Crystal  Case  Method  Remark  Result
otherwise H-covered GaN(0001)  reaction NH3(g) + C2H5* → NH2* + C2H6(g) (exchange with a surface group; the molecule's H atom bonds to the surface group's C atom, and the rest of the molecule stays on the surface) at a surface Ga atom, H on three top atoms in four, a neighbouring Ga bears H, 1.05 nm² cell  RPBE//r2SCAN+rVV10  not checked against measurements  activation barrier (from the adsorbed state) 1.83 eV; transition-state energy (relative to the separated reactants) 0.67 eV; reverse barrier (from the adsorbed products) 1.27 eV
α-cristobalite SiO2(101) with 4.9 single silanols per nm²  etch step (*O)3Si(OCH3) + HF(g) → (*O)2SiF(OCH3) + *OH (HF breaking the Si-O back bond), 1.63 nm² cell  RPBE//r2SCAN+rVV10  r2SCAN+rVV10 missed its lab check on barriers  activation barrier (from the adsorbed state) 1.66 eV; transition-state energy (relative to the separated reactants) 1.22 eV; reverse barrier 0.32 eV
a-Si3N4 (4.3 F nm⁻², 4.3 NH nm⁻²)  etch step (*N)SiF3 + HF(g) → *NH + SiF4(g) (HF breaking the last Si-N back bond; once the site has reacted with 2 HF), at the Si that starts bonded to F at 1.57, F at 1.58, F at 1.58 and N at 1.67 Å, whose 1.67 Å bond breaks, 1.16 nm² cell  rev-vdW-DF2//r2SCAN+rVV10  r2SCAN+rVV10 missed its lab check on barriers; its edge-sharing tetrahedra may be unusually reactive; one patch of a glass that a learned potential made; one site of one small amorphous model; the surface is metastable, as it has a lower form  activation barrier (from the adsorbed state) 0.89 eV; transition-state energy (relative to the separated reactants) 0.59 eV; reverse barrier (from the adsorbed products) 1.30 eV
clean Cu(111) surface  reaction Si(nBu)(OH)3 → C4H11O3Si* + H* (by C-H scission; Si(nBu)(OH)3 = butyltrihydroxysilane), 0.88 nm² cell  optB88-vdW//r2SCAN+rVV10  r2SCAN+rVV10 missed its lab check on barriers; crowded by its periodic images  activation barrier (from the adsorbed state) 1.63 eV; transition-state energy (relative to the separated reactants) 0.64 eV
InF3 (01-12) surface  ligand transfer F* + SiHCl(CH3)2 → Cl* + SiHF(CH3)2, which hands Cl to a top In atom (originally bonded to 6 F), 1.17 nm² cell  rev-vdW-DF2//r2SCAN+rVV10  r2SCAN+rVV10 missed its lab check on barriers  activation barrier (from the adsorbed state) 0.21 eV; transition-state energy (relative to the separated reactants) -0.21 eV; reverse barrier (from the adsorbed products) 0.88 eV; overall barrier (largest rise from any state to a later one, desorption included) 0.38 eV
otherwise H-covered Ge(001) with a (2×1) reconstruction  reaction Cl* + H* → HCl(g) (recombinative desorption) with one atom from each of two neighbouring top atoms that aren't dimerised (GeH-Cl and GeH-H), 2.56 nm² cell  HSE06-D3(BJ)//r2SCAN+rVV10  r2SCAN+rVV10 missed its lab check on barriers; a lower path may exist  activation barrier 2.01 eV; reverse barrier (from the adsorbed products) 1.62 eV
Rh(111) with 4.0 Cl per nm² on its terrace  etch step *RhCl2 + *Cl → RhCl3(g) (the Rh is an adatom, and takes Cl from the terrace), 0.99 nm² cell  RPBE//r2SCAN+rVV10  not checked against measurements; a higher saddle may lie on the way; its electronic state is in doubt; r2SCAN+rVV10's magnetism here may be an artefact  activation barrier 0.29 eV; reverse barrier (from the adsorbed products) 0.07 eV
otherwise H-covered Si(110)  reaction SbH3(g) → SbH2* + H* (dissociative adsorption) at two top atoms that surface each other across a trough (bare Si and bare Si), 1.25 nm² cell  r2SCAN+rVV10  this method missed its lab check on barriers; no saddle was found  activation barrier (from the start of the path) 0.00 eV